Simulation summary

* C on Ga's site with added H near the interface of Si3N4 on the polar faces of GaN, in the GaN, 0.5 Å away from interface 1 with Si₃N₄, gallium face (0001): HISS (remark: one site in one model; shallow levels aren't counted; includes a wider rearrangement of the stack) energetically favoured charge state with EF at the top of the GaN valence band 2 e, stable charge state for the Fermi level at the GaN conduction band minimum -2 e
* interstitial H near the pseudomorphic Al₀.₅Ga₀.₅N/GaN(0001) interface, Al₀.₅Ga₀.₅N on N-face GaN(0001̄), interface 2, 5.1 Å deep in the GaN, 1 N neighbours for q = +1, 3 Ga for q = -1: TASK (remark: one site in one model; shallow levels aren't counted; its depth differs with its charge) energetically favoured charge state with EF at the top of the GaN valence band 1 e, stable charge state for the Fermi level at the GaN conduction band minimum -1 e